Calculated properties

## a free-standing (111) film of 5 cation layers cut from monoclinic (P21/c) Hf0.5Zr0.5O2, Hf and Zr in alternate planes, at -1.5% biaxial strain, bare
r2SCAN on r2SCAN+rVV10 geometries results
remark: not checked against measurements
surface energy per unit area (mean of both faces, relative to the equally strained crystal): 1.35 J m-2
energy with respect to strain-free monoclinic bulk (P21/c): 424.3 meV per cation
excess energy of the equally strained parent bulk over the zero-strain bulk monoclinic polymorph (P21/c): 23.5 meV per cation
absolute difference in E_vac between the top and bottom surfaces: 0.03 eV

## gaseous Cr(PF3)3, name: tris(trifluorophosphine)chromium
PBE0-D3(BJ)//ωB97X-D3(BJ) results
remark: not checked against measurements; a ground state's spin is unsure
VIE: 7.19 eV
adiabatic ionization energy: 6.02 eV
EA_v: 1.50 eV
electron affinity E(optimized neutral) − E(optimized anion): 1.86 eV
first VDE of the corresponding monoanion: 2.26 eV

## NH₃(a) + O(a) → NH₂(a) + OH(a) reaction on the Si-terminated (101̄1) slab of hexagonal MoSi₂
optB88-vdW//rev-vdW-DF2 results
remark: not checked against measurements
reaction energy with each species adsorbed separately: -0.47 eV

## attack of aqueous HF₂⁻ on the SiGe cluster model Si(GeH₃)(SiH₃)(OH)-SiH₃ with cleavage of the Si–Si bond, 3 extra explicit H2O, [etchant] = 1 M, associative pathway
ωB97M-V/C-PCM//B3LYP-D4 results
remark: this method missed its lab check; the change with temperature is unreliable; rough, as its top isn't a saddle
log10 of the Eyring rate constant per bond (s⁻¹) at 80 °C and 1 M etchant: 0.9

## the aqueous cleavage of the Si-O bond of Si(OH)3-OH by H3PO4 with H3O⁺, 3 further explicit waters, etchant at 1 mol/L, its parts already together, associative path
LC-ωPBE-D3(BJ)/SMD//B3LYP-D4 results
remark: this method missed its lab check
maximum Gibbs energy rise from the reactants or any minimum to a later transition state at 25 °C: 49.1 kJ/mol
lg(k/s⁻¹) per bond from Eyring theory at 25 °C and c(preassociated etchant) = 1 mol/L: 4.2

## the reaction 2 Ni(CH2CHCH2)Cp(g) + SiCl4(g) + 8/5 H2(g) → Ni2Si(s) + 16/5 CpH(g) + 4 HCl(g)
ωB97M(2) with measured sublimation enthalpies and rev-vdW-DF2's formation energy of the solid results
remark: the same calculation in ωB97M-V missed its lab check
reaction enthalpy at 298 K: 3.52 eV

## bare (010) surface of NiSi (space group Pnma, b < a and b < c), O atom (bonded to Ru, and to Ni of the surface) of intact adsorbed RuO4, adsorbed at a surface density of 0.89 × 10¹⁴ per cm²
PBEsol ΔSCF on r2SCAN+rVV10 geometries results
remark: not checked against measurements; the thin slab distorts; the surface is metastable, as it has a lower form; partly dissociated, with a bond stretched by over 18%; at best metastable, as a reacted form is lower
O 1s binding energy plus the adsorbate-free surface's work function minus the 1s binding energy of O bonded to Ru in gaseous RuO₄: -5.19 eV

## P-doped 3C-SiC (F-43m, 7.6×10²⁰ cm⁻³, 1.56% of C sites substituted), periodically repeated neutral dopants, lattice constants fixed at the undoped r2SCAN values, no SOC
TASK on r2SCAN geometries results
remark: not checked against measurements
relative band velocity at EF (doped/undoped, with the dopant-array band-folding correction): 1
fraction of spectral weight remaining in the unfolded band at the Fermi surface (FS): 95 %
projection of the band onto P atoms at the Fermi surface: 2.0 %
projection of the pristine host band onto the atom the dopant replaces, at the Fermi surface: 0.4 %

## the aqueous oxidation of the Si-Ge bond of SiH(GeH3)(OH)-GeH3 (a cluster model of SiGe) by HO2⁻, 3 further explicit waters, etchant at 1 mol/L, multistep oxidation
B3LYP-D4/C-PCM results
remark: this method missed its lab check; ωB97M-V's barriers for Ge and SiGe are far above those from measured etch rates
Gibbs free energy rise ΔG (25 °C, between the two barrier-defining points of ωB97M-V): 48.2 kJ/mol

## free-standing (1̄11) slab of monoclinic (P21/c) ZrO₂ with 3 cation layers, without adsorbed species
one-shot HSE06 on r2SCAN+rVV10 orbitals and geometries results
remark: not checked against measurements; the k-mesh can miss a band edge
IP (average of both sides): 7.59 eV
EA (average of both surfaces): 2.29 eV
theoretical E_gap (counting any surface states): 5.30 eV

## NH₂-covered SiO₂(101) in the α-cristobalite phase with an areal density of 4.9 NH₂/nm², reaction BuSH → SBu* + H* (by S-H scission, opening one of the surface's Si-O bonds; BuSH = butanethiol), 1.63 nm² supercell, gas pressure 10 Pa
transition-state theory on optB88-vdW//r2SCAN+rVV10 results
remark: r2SCAN+rVV10 missed its lab check on sticking probabilities; the slab has a lower form; the surface is metastable, as it has a lower form; with estimated vibrations
log10 of the surface reaction rate constant relative to the adsorbed state, k in s⁻¹, T = 250 °C: -8.6

## amorphous-phase InGaZnO₄, O atom (bonded to 2 In and 1 Ga; to 3 In and 1 Ga without the defect; 3.70 Å from the defect) at an O vacancy (charge +2; the missing O was bonded to 3 In and 1 Ga; nearest metals In at 2.2 Å, Ga at 2.4 Å, In at 2.4 Å, In at 2.6 Å and Ga at 3.4 Å)
HSE06 on r2SCAN geometries results
remark: such values missed their lab check; a learned potential made the glass
NQCC C_Q for ¹⁷O: 5.02 MHz

## Pd₂PbBi intermetallic (space group Cmc2₁, orthorhombic), short axis b, intermediate axis a, long axis c
r2SCAN results
length of lattice vector a: 8.770 Å
lattice constant b: 7.268 Å
c-axis lattice parameter: 10.634 Å

## the aqueous cleavage of the Si-O bond of SiH(OSiH3)2-OSiH3 (a cluster model of hydrogen silsesquioxane) by HF, 3 further explicit waters, etchant at 1 mol/L, associative path
LC-ωPBE-D3(BJ)/SMD//B3LYP-D4 results
remark: this method missed its lab check; in ωB97M-V/SMD it lies below a neighboring minimum, so is no barrier from that side
relative free energy of the second transition structure (H transfer) at 25 °C, with the sum of the isolated reactants set to zero: 48.0 kJ/mol

## bare bixbyite In2O3(111), C atom (in C5H7O2; bonded to H and 2 C) of reacted acetylacetone (enol) (split into C5H7O2 (on In) and H (on O)), coverage 0.56 per nm²
r2SCAN ΔSCF on r2SCAN+rVV10 geometries results
remark: other products may be lower
C 1s binding energy (referenced to the vacuum level of the adsorbate-free surface, calibrated to one measured line): 289.55 eV

## a-Ga-Zn-O (cation ratio Ga:Zn = 1:1), Ga atom (bonded to 4 O; 3.19 Å from the defect) at an O vacancy holding one H (charge +1; as H on metal; the missing O was bonded to 2 Ga and 2 Zn; nearest metals Zn at 1.6 Å, Zn at 1.9 Å, Ga at 3.1 Å, Zn at 3.1 Å and Ga at 3.2 Å)
r2SCAN results
remark: not checked against measurements; a learned potential made the glass; includes a lasting rearrangement of the glass; without the cell's charged background, about 0.2 eV higher per unit of positive charge; with the core hole its sign may differ
initial-state Ga 1s core-level binding energy shift relative to the Ga average in the defect-free film: 0.45 eV
initial-state Ga 1s core-level shift (CLS) from the same atom's binding energy in the pristine structure: 0.42 eV

## isolated neutral O–Ba atom pair, lowest-lying state found, taken as positive with the positive pole at Ba
scalar-relativistic r2SCAN results
μ at 0.5 Å separation: 0.40 D
μ at 0.6 Å separation: 3.59 D
μ at 0.7 Å separation: 3.92 D
μ at 0.8 Å separation: 3.53 D
μ at 0.9 Å separation: 2.28 D
μ at 1 Å separation: 1.14 D

## Si–N bond cleavage in the silicon nitride cluster model SiF₃-N(SiH₃)₂ by two HF molecules in aqueous solution, 3 extra explicit H2O, [preassociated etchant] = 1 M, associative mechanism
ωB97M-V/SMD//B3LYP-D4 results
remark: this method missed its lab check; ωB97M-V's Si-N barriers are far below those from measured etch rates
gas-phase electronic energy term in the Gibbs free energy barrier ΔG‡ at 25 °C: -4.2 kJ/mol
implicit-solvent correction to the activation free energy at 25 °C: -19.0 kJ/mol
ZPE contribution to ΔG‡ at 25 °C: 6.0 kJ/mol
thermal enthalpy term in the activation free energy at 25 °C: -0.7 kJ/mol
entropic component of the activation free energy (−TΔS, 25 °C): 57.3 kJ/mol

## CH₃C* dissociation into CH₃* and C* on Pt(111)
harmonic transition-state theory on r2SCAN+rVV10//rev-vdW-DF2 results
remark: the same calculation in rev-vdW-DF2 missed its lab check on barriers
log10 of the rate constant of the forward reaction in s⁻¹ at 200 °C: -4.6
log10 of the rate constant of the forward reaction in s⁻¹ at 300 °C: -1.5
log10 of the rate constant of the forward reaction in s⁻¹ at 400 °C: 0.7
log10 of the backward rate constant in site⁻¹ s⁻¹ at 300 °C and unit coverages: 3.8

## bare Mo(110), tetrakis(dimethylamido)hafnium adsorbed on a full inhibitor layer of aniline (bound by aniline → C6H6N* + ½ H2; 2.6 per nm²), 1.54 nm² cell, gas at 10 Pa
transition-state theory on rev-vdW-DF2//r2SCAN+rVV10 results
remark: not checked against measurements; with estimated vibrations
lg θeq for molecular adsorption at 250 °C, with no reactions considered: -8.8

## Al(CH3CH(CH2)CH3)2(Me-amd) adsorbed on Al-terminated θ-CuAl2(001), Me-amd: N,N'-dimethylacetamidinate
optB88-vdW//rev-vdW-DF2 results
remark: the same calculation in rev-vdW-DF2 missed its lab check on binding energies
adsorption Gibbs free energy ΔG_ads(T, p) at T = 200 °C and p = 10 Pa, harmonic approximation: -0.35 eV
adsorption Gibbs free energy ΔG_ads(T, p) at T = 300 °C and p = 10 Pa, harmonic approximation: 0.02 eV
adsorption Gibbs free energy ΔG_ads(T, p) at T = 400 °C and p = 10 Pa, harmonic approximation: 0.39 eV

## amorphous indium gallium zinc oxide with an atomic ratio of In:Ga:Zn = 4:1:1, In atom (bonded to 5 O; 3.68 Å from the defect) at an O vacancy (charge 0; the missing O was bonded to 3 In and 1 Zn; nearest metals Zn at 1.9 Å, In at 2.0 Å, In at 2.1 Å, In at 2.3 Å and In at 3.7 Å)
HSE06 on r2SCAN geometries results
remark: such values missed their lab check, which had only other elements; a learned potential made the glass; it may ionize in a larger cell
¹¹⁵In quadrupole coupling C_Q (eQV_zz/h): -218 MHz

## added Li atom in a-MgSiO₃, Fermi level at the middle of the band gap
DD-PBE0 on r2SCAN geometries results
remark: not checked against measurements; a learned potential made the glass
energetically favoured charge state: 1 e

## niobium substituting for tungsten in a free-standing 2H Janus WSSe single layer
r2SCAN+rVV10 results
favoured charge state q for EF in the middle of the gap: -1 e

## the gas-phase ion-pair formation e⁻ + HOBr → OH⁺ + Br⁻ + e⁻
PBE0-D3(BJ)//ωB97X-D3(BJ) results
remark: not checked against measurements
thermochemical threshold at 0 K: 11.74 eV

## gas-phase dissociative electron attachment e⁻ + GeMe2(NMe2) → GeMe(NMe2) + CH3⁻
ωB97M-V//ωB97X-D3(BJ) results
remark: not checked against measurements
thermochemical threshold at 0 K: 1.38 eV

## one Nb adatom on free-standing graphene with a V2(H)4 divacancy, i.e. one H bonded to each of the 4 rim atoms
HSE06+rVV10 on r2SCAN+rVV10 geometries results
remark: the same calculation in r2SCAN+rVV10 missed its lab check
penetration transition-state energy vs. free atom: -1.74 eV
relative energy of the pass-through transition state (zero: adatom on pristine sheet): -0.54 eV

## As₂Se₃ (space group C2/m, monoclinic), zinc incorporated on the arsenic sublattice (ZnAs), at the 4i position with 6 Se nearest neighbours, average bond length 2.68 Å, with elemental reservoirs
HSE06 results
remark: not checked against measurements
ΔHf (EF = E_VBM + Eg/2): -1.15 eV
favored charge state for the Fermi level at the gap center: -1 e
E_f(q = -1, EF = E_VBM): -0.64 eV

## diffusion of the Ru vacancy along the Σ5 (210)[001] symmetric tilt grain boundary in CsCl-type RuAl
RPBE results
remark: not checked against measurements
E_segr vs the same defect in bulk RuAl (<0 = bound): -0.46 eV

## beta-Ga₂O₃ (space group C2/m, monoclinic), gallium vacancy (VGa), charge 0, spin 1/2, on the Ga site with 4 O at a mean 1.84 Å, about C1 symmetry, nucleus: O with 1 O at 1.31 Å and 1 Ga at 2.20 Å, with the most spin
HSE06 results
remark: this charge is never the stable one
¹⁷O HFC principal value Aii (lowest in magnitude): 48.0 MHz
¹⁷O principal hyperfine coupling constant (middle by magnitude): 51.8 MHz
largest-magnitude principal value of the ¹⁷O hyperfine tensor: -256 MHz
core-polarization contribution to the ¹⁷O isotropic hyperfine coupling constant: 85.0 MHz

## reaction Ru(acac)3* → Ru(CH3C(O)CHC(CH2)O)(acac)2* + H* on Ru(0001) precovered with 5.0 O per nm², 1.59 nm² cell, acac: acetylacetonate
r2SCAN+rVV10//rev-vdW-DF2 results
remark: the same calculation in rev-vdW-DF2 missed its lab check on clean surfaces' barriers; any barrier to entering the layer is left out
ETS − E(gas-phase reactant): -3.26 eV

## Si (space group Fd3̄m, cubic), under uniaxial tension along [110], all other stress components relaxed
r2SCAN results
lateral strain in the [001] direction at 30% elongation: -18.1 %
lateral strain in the [001] direction at 31.2% elongation: -19.0 %
lateral strain in the [001] direction at 32.5% elongation: -22.8 %